Computed values

When B4Ba7S13 [C2/c, no. 15] is calculated with r²SCAN+rVV10 shifted to the HSE06 gap, the refractive index at 589 nm nearly parallel to a* is 2.22, the refractive index (589 nm, 9° from c) is 2.22 and the n_b(589 nm) is 2.28.

When Ca2RhGa12 intermetallic [P4/mmm, no. 123] is calculated with r2SCAN, the computed bandgap energy is 0.00 eV.

We ran r²SCAN+rVV10 on MnPS3 [R-3, no. 148] and found that its enthalpy of formation is -0.67 eV per atom.

We ran r²SCAN+rVV10 on Cu2HgSe2SiTe2 [C2, no. 5] and found that its EFG tensor eigenvalue V_zz for Te is 36.0 ×10²¹ V/m², its electric field gradient asymmetry η at the tellurium nucleus is 0.73, its EFG tensor eigenvalue V_zz for Se is 21.7 ×10²¹ V/m² and its electric field gradient asymmetry η at the selenium nucleus is 0.55.

When La6Bi2AsTe3 [C2/m] is calculated with r²SCAN+rVV10, the mean atomic volume is 33.9 Å³ per atom.

When La5Ni2Sn intermetallic [I4/mcm, no. 140] is calculated with r2SCAN, the net spin magnetic moment including spin–orbit interaction is 0.60 μB per formula unit.

When La3Al4Ge2 [C2/m] is calculated with r2SCAN, the average Bader volume per La atom is 24.6 Å3, the average Bader volume per Al atom is 17.1 Å3 and the average Bader volume per Ge atom is 33.1 Å3.

We ran r2SCAN on Sr3Ga2Sn3 intermetallic [Cmcm, no. 63] and found that its average Sr Bader charge is 1.32 e, its average Ga Bader charge is -0.47 e and its average Sn Bader charge is -1.01 e.

When CCaMn2Si2 [P4/mmm, no. 123] is calculated with r2SCAN, the reflectivity at 450 nm is 46 %, the reflectivity at 550 nm is 51 %, the reflectivity at 633 nm is 57 % and the reflectivity at 650 nm is 57 %.

When the rhodium iridium boride Rh3IrB3 [R-3, no. 148] is calculated with r2SCAN, the rigidity modulus is 71.1 GPa, the Young's modulus E is 195 GPa, the Poisson ratio is 0.37, the crystal density is 11.5 g/cm^3, the bulk modulus (K) is 245 GPa and the universal elastic anisotropy index is 0.45.

We ran r2SCAN on Ba3O9Sb2Sc [P-3m1, no. 164] and found that its light transmittance τ_v of a 10 nm layer is 87 %, its spectral width of the indefinite-permittivity range is 0.67 eV and its interband ε_2 averaged over 800–2500 nm is 0.03.

We ran r2SCAN on HNa3O8S2 [P21/c, no. 14] and found that its Pugh's ductility index (B/G) is 1.98, its speed of longitudinal sound waves is 5.21 km s⁻¹, its transverse acoustic velocity is 2.86 km s⁻¹, its mean acoustic wave velocity is 3.19 km s⁻¹, its Debye temperature T_D is 406 K and its minimum lattice thermal conductivity is 1.1 W m⁻¹ K⁻¹.